Computed values

PBEsol gives Ba2Cu3P3 (No. 71) a formation energy of -0.56 eV per atom.